First-principles data

compound	symmetry	system	theory	remark	result
pristine InP(110)	-	reaction AsH3(g) → AsH2* + H* (dissociative adsorption; AsH2 goes to the In atom and H to the P atom) at two bonded surface atoms (bare In and bare P), simulation cell of area 1.47 nm²	r2SCAN+rVV10	this method missed its lab check on barriers	activation barrier (from the adsorbed state) 1.05 eV; transition-state energy (relative to the separated reactants) 0.41 eV; reverse barrier 1.43 eV
amorphous Ga-Zn mixed oxide with a molar Ga-to-Zn ratio of 1:5	-	Zn atom (bonded to 4 O at 1.91 to 2.02 Å) (the 2nd highest in coupling of 3 such), melt-quench model no. 1, without defects	LAK on r2SCAN geometries	such values missed their lab check; a learned potential made the glass	quadrupole coupling C_Q of ⁶⁷Zn 24.0 MHz
initially bare AlN(10-10), after adsorbing 2.2 HF per nm²	-	reaction HF(g) → HF(surface, split or whole), 0.93 nm² cell	(RPA+rSE)@PBEsol//r2SCAN+rVV10	not checked against measurements	mean reaction energy (from zero up to this coverage) -3.78 eV
the gas-phase reaction [LiCl]2 → 2 LiCl	-	-	CCSD(T)//PBE0-D3(BJ)	-	dissociation enthalpy at 298 K 211.4 kJ/mol
aqueous Si-O scission with OH⁻ as the etching species (Si(OH)2F-OSiH3 cluster for SiO2)	-	associative attack at 1 molar etchant, with 2 more water molecules included explicitly	ωB97M-V/C-PCM//B3LYP-D4	this method missed its lab check	Gibbs energy of the reactant complex relative to the separated reactants (25 °C) -44.5 kJ/mol; Gibbs energy of the first transition state relative to the separated reactants (Si-O forms, 25 °C) 6.3 kJ/mol; Gibbs energy of the intermediate relative to the separated reactants (adduct, 25 °C) -48.5 kJ/mol; Gibbs energy of the second transition state relative to the separated reactants (Si-O breaks, 25 °C) -15.1 kJ/mol; Gibbs energy of the product complex relative to the separated reactants (25 °C) -44.0 kJ/mol
aqueous [HfCl(OH)(H2O)6]²⁺	-	dodecahedral, singlet	B3LYP-D4/C-PCM with no outer waters	-	O-H bond length of the most positive H 0.972 Å; zero-point energy 429.1 kJ/mol; coordination number of Hf 8
a-InGaZnO4 (cooling rate 270 K/ps)	-	O atom (bonded to 1 In and 2 Ga; 3.24 Å from the defect) at interstitial H (charge +1; as a hydroxyl; nearest metals Ga at 2.4 Å, Zn at 2.6 Å, Ga at 2.6 Å, In at 2.7 Å and In at 2.7 Å)	r²SCAN	such values missed their lab check; a learned potential made the glass	quadrupole coupling C_Q of ¹⁷O 4.74 MHz; field-gradient asymmetry η 0.52
gaseous AsH2(SH)	-	name: (sulfanyl)arsine	ωB97X-D3(BJ)	-	zero-point energy 0.699 eV; lowest harmonic wavenumber 185 cm-1; highest harmonic wavenumber 2764 cm-1
gaseous W(CO)2(NH3)⁺	-	quartet, cation of: amminedicarbonyltungsten	B2GP-PLYP-D3(BJ)//ωB97X-D3(BJ)	-	electronic energy of the doublet relative to the quartet 0.11 eV
the gas-phase reaction [WCl5]2 → 2 WCl5	-	-	a collision-limit estimate on CCSD(T)//PBE0-D3(BJ)	not checked against measurements; a ground state's spin is unsure; spin-orbit coupling is treated only roughly	log10 of an upper bound on the high-pressure rate constant in s⁻¹ (200 °C) 11.1; log10 of an upper bound on the high-pressure rate constant in s⁻¹ (300 °C) 12.5
equilibrium [VO2F2]⁻(aq) + H2O ⇌ [VO2F2(OH)]²⁻(aq) + H⁺(aq)	-	-	ωB97M-V/SMD//B3LYP-D4 with 12 explicit outer waters	this method missed its lab check; the method's mean absolute error on like measurements is 1.6 log units	pKa at 25 °C 7.1; standard Gibbs energy of reaction at 25 °C 40.6 kJ/mol
amorphous Si3N4 surface with 4.3 NH2 nm⁻² and 4.3 NH nm⁻²	-	tetrakis(dimethylamido)titanium adsorbed on a full inhibitor layer of acetylacetone (enol) (bound by Hacac + NH2* → C5H7O2* + NH3; 3.4 per nm²), supercell area of 1.16 nm²	optB88-vdW//r2SCAN+rVV10	not checked against measurements; one patch of a glass that a learned potential made; the slab has a lower form	molecular adsorption energy (negative if bound) -0.98 eV
SiMe3Cl adsorbed on bare rutile SnO2(110)	-	coverage 0.78 per nm², reacted: split into SiC3H9 (on O) and Cl (on Sn), 1 Si-Cl bond opened	rev-vdW-DF2//r2SCAN+rVV10	not checked against measurements; depends on the slab's thickness; other products may be lower	reactive adsorption energy from the gas (negative if exothermic) -2.27 eV
amorphous SiO2 surface bearing 4.1 OH groups per nm²	-	reaction O-H* + SiH2(NEt2)2 → O-SiH(NEt2)2* + H2 (SiH2(NEt2)2 = bis(diethylamino)silane), cell footprint 1.45 nm², gas pressure set to 10 Pa	transition-state theory on ωB97M-V//r2SCAN+rVV10	r2SCAN+rVV10 missed its lab check on sticking probabilities; one patch of a glass that a learned potential made; the adsorbed and transition states count from slightly different forms of the surface; the slab has a lower form; with estimated vibrations	log10 of the net rate per site in s⁻¹, ignoring competing reactions (150 °C) -8.9; log10 of the net rate per site in s⁻¹, ignoring competing reactions (250 °C) -8.0; log10 of the net rate per site in s⁻¹, ignoring competing reactions (350 °C) -7.4; log10 of the net rate per site in s⁻¹, ignoring competing reactions (450 °C) -6.9
the reactant complex of the gas-phase ligand exchange NiCl2 + Si2H6 → NiHCl + SiH3SiH2Cl	-	triplet	ωB97X-D3(BJ)	-	entropy at 298 K and 1 bar relative to the separated reactants -143.5 J/(mol K); Ni-Si distance (additional bond between the two reactants) 2.69 Å; Ni-Si Mayer bond order (additional bond between the two reactants) 0.25; Ni-H distance (additional bond between the two reactants) 1.84 Å; Ni-H Mayer bond order (additional bond between the two reactants) 0.25; total Hirshfeld charge on the first reactant's atoms -0.26 e
clean (100)-oriented TiN surface	-	inhibitor layer of butanoic acid (bound by nPrCOOH → C4H7O2* + ½ H2), supercell area of 1.78 nm²	RPBE//r2SCAN+rVV10	r2SCAN+rVV10 missed its lab check on layers' densities and losses; its electronic state is in doubt	reaction energy per added molecule (from 0 to 0.6 per nm²) -1.38 eV; reaction energy per added molecule (from 0.6 to 1.1 per nm²) -1.15 eV; reaction energy per added molecule (from 1.1 to 1.7 per nm²) -1.19 eV; reaction energy per added molecule (from 1.7 to 2.2 per nm²) -1.30 eV; reaction energy per added molecule (from 2.2 to 3.4 per nm²) -1.12 eV; reaction energy per added molecule (from 3.4 to 3.9 per nm²) -1.41 eV
amorphous oxide with a metal composition of In:Ga:Zn = 2:1:3	-	O atom (bonded to 1 In and 3 Zn at 1.94 to 2.12 Å), melt-quench model no. 1, without defects	r²SCAN	such values missed their lab check; a learned potential made the glass	quadrupole coupling C_Q of ¹⁷O 3.79 MHz; field-gradient asymmetry η 0.71
Al3YN4	Cm	Mo_Al center, chemically ordered alloy, 2a site, 4 N neighbors, mean bond length 1.95 Å	r²SCAN	the spin is unsure	unpaired electrons (charge +3) 0.0; unpaired electrons (charge +2) 1; unpaired electrons (charge +1) 2; local moment on the Mo atom (charge +2, in its PAW sphere) 0.72 μB; local moment on the Mo atom (charge +1, in its PAW sphere) 1.48 μB
the first transition state in the aqueous cleavage of the Si-Si bond of SiH(SiH3)2-SiH3 (a cluster model of silicon) by two HF	-	3 further explicit waters, etchant at 1 mol/L, its parts already together, associative path; at this point: Si-F forms and 2 H transfers	B3LYP-D4/C-PCM	-	Si-Si distance (bond to the leaving group) 2.341 Å; magnitude of the imaginary frequency 104 cm-1; Si-F distance (forming bond) 2.078 Å; angle between the forming bond and the bond to the leaving group 89 degrees
Ir self-diffusion in bulk Ir	-	-	RPBE	the same calculation in r2SCAN missed its lab check	activation energy including any defect formation 4.07 eV
gas-phase ion-pair formation e⁻ + ZrF2(NMe2)2 → ZrF(NMe2)2⁺ + F⁻ + e⁻	-	-	ωB97M-V//ωB97X-D3(BJ)	not checked against measurements	thermochemical threshold energy at 0 K 9.23 eV
interface-adjacent H interstitial in the Al2O3/GaN(0001) heterostructure	-	within GaN at 1.3 Å from interface 1, formed by its Ga face (0001) and Al2O3, bonding changes from 1 N at charge +1 to 1 Ga at charge -1	HSE06	one site in one model; shallow levels aren't counted; its depth differs with its charge	stable charge with the Fermi level at the VBM of GaN 1 e; stable charge with the Fermi level at the CBM of GaN -1 e
unsupported 5-cation-layer (111) slab cleaved from ferroelectric o-HfO2 (Pca21)	-	P ∥ c, Cl⁻(ads) on the P+ face and H⁺(ads) on the P− face, 1 of each per 45 Å² cell	LDA on r2SCAN+rVV10 geometries	not checked against measurements	surface energy (mean of both faces, relative to the crystal and free HCl at 0 K) 1.12 J/m2; energy relative to the bulk monoclinic (P21/c) phase and free HCl at 0 K 364.0 meV per cation; energy of the crystal that it was cut from relative to the bulk monoclinic (P21/c) phase 48.6 meV per cation; energy change from the bare film (per pair of charges put on the faces, taking up HCl, negative if favorable) -3.048 eV
bare (0001) face of ruthenium	-	reaction [C2H5S]* + HfCl4 → Cl* + [C2H5S]HfCl3 at a full inhibitor layer of diethyl sulfide (bound by Et2S → C2H5S* + C2H5*; 2.5 per nm²), cell footprint 1.57 nm², gas pressure set to 10 Pa	transition-state theory on r2SCAN+rVV10	not checked against measurements; from a constrained structure, not a true saddle; the products lie above the transition state; the separated products may be too high; with estimated vibrations	log10 of the net rate per site in s⁻¹, ignoring competing reactions (150 °C) -14.4; log10 of the net rate per site in s⁻¹, ignoring competing reactions (250 °C) -8.0; log10 of the net rate per site in s⁻¹, ignoring competing reactions (350 °C) -4.6
the aqueous cleavage of the Si-N bond of Si(NH2)3-NHSiH3 (a cluster model of silicon nitride) by acid hydrolysis with H3O⁺	-	3 further explicit waters, etchant at 1 mol/L, an alternative to the lowest path found, associative path	ωB97M-V/SMD//B3LYP-D4	this method missed its lab check; ωB97M-V's Si-N barriers are far below those from measured etch rates	Gibbs energy barrier at 25 °C (largest rise from the reactants or any minimum reached first) 76.1 kJ/mol
Ni adatom on W(100)	-	-	transition-state theory on PBEsol with r2SCAN+rVV10's prefactor	the same calculation in r2SCAN+rVV10 missed its lab check on barriers; the prefactor is assumed, and may be tenfold off	rate per path of exchange with a surface atom (25 °C) 2.2e-13 s⁻¹; rate per path of exchange with a surface atom (100 °C) 2.6e-08 s⁻¹; rate per path of exchange with a surface atom (250 °C) 0.016 s⁻¹; rate per path of exchange with a surface atom (400 °C) 26 s⁻¹
amorphous Sc2O3	-	one H2O molecule, at one cell's lowest site, centred 1.94 Å from the nearest atom of the undisturbed glass, closest contact H to O 1.26 Å	r2SCAN on r2SCAN+rVV10 geometries	not checked against measurements; a learned potential made the glass; bonds of the glass change; for the intact gas, which may also react with the glass	solution energy (from the free gas, negative if bound) 0.74 eV
Cl⁻ formation from gas-phase ZrCl2(NH2)⁻ by neutral loss of ZrCl(NH2)	-	-	ωB97M-V//ωB97X-D3(BJ)	not checked against measurements; a ground state's spin is unsure	dissociation energy at 0 K 2.80 eV
gaseous TeEtCl	-	name: chloro(ethyl)tellurium	ωB97X-D3(BJ)	-	Te-C distance (center to ligand) 2.125 Å; Te-Cl distance 2.331 Å; C-Te-Cl angle 94 degrees
NiSi2	Fm-3m	slip by [100] on (001), between atomic planes 1.31 Å apart, under 2% tensile biaxial strain in the plane	PBEsol on r2SCAN geometries	not checked against measurements	unstable stacking fault energy (relaxed only along the normal) 1505 mJ/m²
hexagonal BN	-	V_B center, at the measured lattice, charge -2, spin 1/2, about Cs symmetry, nucleus: N with 3 B at 1.43 to 1.61 Å, part of the defect, 2.97 Å from the atom with the most spin	HSE06	-	isotropic ¹⁴N hyperfine coupling a -0.94 MHz; axial ¹⁴N hyperfine coupling b (A∥ = a + 2b) -0.12 MHz; quadrupole coupling eQVzz/h of ¹⁴N -2.99 MHz; field-gradient asymmetry η 0.37; net spin on the atom (in its Voronoi cell) -0.001 electrons
the gas-phase ion-pair formation e⁻ + VCl3(NHMe) → VCl2(NHMe)⁺ + Cl⁻ + e⁻	-	-	B2GP-PLYP-D3(BJ)//ωB97X-D3(BJ)	not checked against measurements; the double hybrid and the other functionals disagree; spin-contaminated	thermochemical threshold energy at 0 K 7.37 eV